DFT results

Ta3Ni (Pm-3n, #223) / EAM (force field) / bulk elastic modulus: 139 GPa
yttrium niobate (F-43m, #216) / SevenNet-0+D3(BJ) (machine-learned potential) / bulk elastic modulus: 54 GPa